Calculated properties

As measured, Cu2BaSiSe4 (trigonal) has a density of 5.281 g/cm³ (single crystal, calculated from X-ray cell). Cu2BaSiSe4 in I222 was studied in r2SCAN+rVV10, where its density equals 5.09 g/cm³.

Within r²SCAN, Zn3Ti2 in P4/m is found to have a net moment of 0.00 μB/atom.

MnCuTe4 in P21/c was studied in r2SCAN+rVV10, where its quadrupole coupling size (Mn) equals 7.13 MHz and its highest NQR line (Mn) equals 1.91 MHz.

AlBaH4I in C2/m was studied in r²SCAN, where its electron mass (along b) equals 0.48 m_e, its electron mass (at 8° from c) equals 0.49 m_e and its electron mass (at 8° from the normal to the bc plane) equals 2.4 m_e.

CuCs2Cl2F4 in I4/mmm was studied in r²SCAN, where its mean electron mass equals 1.20 m_e.

Zn2SiF8 in C2/m was studied in r²SCAN, where its nearest neighbours (Si–F) equals 1.69 Å and its nearest neighbours (Zn–F) equals 1.96 Å.

PuLaTl2S4 in P2/m was studied in r2SCAN+rVV10, where its mean electron mass equals 7.70 m_e.

ZnCd2S3 in Imm2 was studied in r²SCAN, where its mean Bader charge (Cd) equals 0.93 e, its mean Bader charge (Zn) equals 0.97 e and its mean Bader charge (S) equals -0.95 e.